We ran rev-vdW-DF2 on N in a subsurface interstitial site of stepped Ru(10-15) (least strongly bound atom of the N adlayer (9.9 nm⁻², 10 per cell), lowest-energy site at a depth of up to 2.15 Å, other adatoms remaining on the surface) and found that its maximum host-atom displacement induced by all N atoms in the cell is 0.92 Å and its substrate distortion energy E_dist per cell from all nitrogen atoms combined is 4.55 eV.
When the transition state for inward diffusion of H at Ti5Si3(0001) with mixed Si/Ti termination (H areal density 2.1 × 10¹⁴ cm⁻², lowest-energy subsurface site no deeper than 2.15 Å ↔ lowest-energy site at 2.15–4.3 Å depth) is calculated with rev-vdW-DF2, the largest host-lattice atomic displacement u_max is 0.08 Å and the elastic strain energy stored in the host lattice is 0.06 eV.
When the transition-state structure for P diffusing into IrSi(011) (Si termination) (axes b < a < c, 1.3 P atoms/nm², between its most stable site up to 2.15 Å deep and that 2.15 to 4.3 Å deep) is calculated with rev-vdW-DF2 (remark: a whole plane shifted sideways, so it may depend on the slab's size; the saddle leads to a state with a displaced host atom), the largest host-lattice atomic displacement u_max is 1.81 Å and the elastic strain energy stored in the host lattice is 4.46 eV.
We ran rev-vdW-DF2 on atomic S on the stepped Ir(211) surface (1.4 × 10¹⁴ S atoms/cm², lowest-energy position) and found that its largest host-lattice atomic displacement u_max is 0.10 Å and its elastic strain energy stored in the host lattice is 0.20 eV.
We ran rev-vdW-DF2 on atomic oxygen incorporated interstitially just below the Si-terminated (10-12) facet of NbSi2 (least strongly bound atom of the O adlayer (9.8 nm⁻², 10 per cell), lowest-energy site at a depth of up to 2.15 Å, other adatoms remaining on the surface) (remark: the layer reconstructs the surface, and other reconstructions may be lower; metastable, as a structure with another adatom moved lies lower) and found that its maximum host-atom displacement induced by all O atoms in the cell is 1.44 Å and its substrate distortion energy E_dist per cell from all oxygen atoms combined is 5.34 eV.
When the TS for inward diffusion of B at Rh(100) (B areal density 1.7 × 10¹⁴ cm⁻², lowest-energy subsurface site no deeper than 2.15 Å ↔ lowest-energy site at 2.15–4.3 Å depth) is calculated with rev-vdW-DF2, the largest host-lattice atomic displacement u_max is 1.17 Å and the elastic strain energy stored in the host lattice is 2.61 eV.
We ran rev-vdW-DF2 on the transition state for inward diffusion of F at CoSi2(110) with mixed Co/Si termination (F loading 9.9 atoms/nm² (8 per cell), one atom—the most weakly bound—between its preferred sites ≤ 2.15 Å and 2.15–4.3 Å deep, rest of the layer on the surface) (remark: the layer reconstructs the surface, and other reconstructions may be lower) and found that its maximum host-atom displacement induced by all F atoms in the cell is 1.54 Å and its substrate distortion energy E_dist per cell from all fluorine atoms combined is 4.55 eV.
We ran rev-vdW-DF2 on atomic F on the N-terminated ε-TaN(10-11) surface (the most weakly bound atom of an adsorbed layer of 9.5 F atoms/nm² (8 per cell), with the others left on the surface, most stable site) and found that its maximum host-atom displacement induced by all F atoms in the cell is 0.27 Å and its substrate distortion energy E_dist per cell from all fluorine atoms combined is 1.71 eV.
We ran rev-vdW-DF2 on the atomic O adsorbate on the CoSi (100) facet terminated by both Co and Si (weakest-bound O at 10.3 atoms/nm² (8/cell), most stable site, others still adsorbed) (remark: metastable, as a structure with a displaced host atom lies lower) and found that its maximum host-atom displacement induced by all O atoms in the cell is 0.80 Å and its substrate distortion energy E_dist per cell from all oxygen atoms combined is 3.05 eV.
We ran rev-vdW-DF2 on the TS for inward diffusion of N at W(100) (N areal density 1.2 × 10¹⁴ cm⁻², lowest-energy subsurface site no deeper than 2.15 Å ↔ lowest-energy site at 2.15–4.3 Å depth) and found that its largest host-lattice atomic displacement u_max is 0.47 Å and its elastic strain energy stored in the host lattice is 1.85 eV.
We ran rev-vdW-DF2 on the transition state for diffusion of O into the Si-terminated Mo3Si(110) surface (the most weakly bound atom of an adsorbed layer of 10.3 O atoms/nm² (7 per cell), with the others left on the surface, between its most stable site on the surface and that up to 2.15 Å deep) and found that its maximum host-atom displacement induced by all O atoms in the cell is 0.72 Å and its substrate distortion energy E_dist per cell from all oxygen atoms combined is 3.17 eV.
We ran rev-vdW-DF2 on interstitial O beneath the Si-terminated C49-TiSi2(021) surface (axes a < c < b, 1.2 O atoms/nm², most stable site 2.37 to 4.73 Å deep) (remark: the real surface would probably be partly covered by its own adatoms) and found that its largest host-lattice atomic displacement u_max is 0.37 Å and its elastic strain energy stored in the host lattice is 0.93 eV.